1. U2ReSi3 (P63/mmc): r²SCAN imaginary part of the interband dielectric function at 0.5 eV 54, imaginary part of the interband dielectric function at 0.75 eV 43, imaginary part of the interband dielectric function at 1 eV 40, imaginary part of the interband dielectric function at 1.25 eV 37, imaginary part of the interband dielectric function at 1.5 eV 42, imaginary part of the interband dielectric function at 2 eV 24
2. Bi1 Ga1 Sb1 Sr2 (Pmmn): r2SCAN+rVV10 imaginary part of the interband dielectric function at 3 eV 11, imaginary part of the interband dielectric function at 5 eV 6.8
3. Ca2ZnSi3 (Imm2): r²SCAN imaginary part of the interband dielectric function at 0.5 eV 14, imaginary part of the interband dielectric function at 0.75 eV 9.4, imaginary part of the interband dielectric function at 1 eV 15, imaginary part of the interband dielectric function at 1.25 eV 15, imaginary part of the interband dielectric function at 1.5 eV 14, imaginary part of the interband dielectric function at 2 eV 11
4. Al1 Cu8 Ga2 (C2/m): r²SCAN imaginary part of the interband dielectric function at 3 eV 11, imaginary part of the interband dielectric function at 5 eV 7.3